DFT results

Compound	Symmetry	Method	Enthalpy of formation [eV per atom]
BeCN2	Cmc21	r2SCAN meta-GGA	-0.60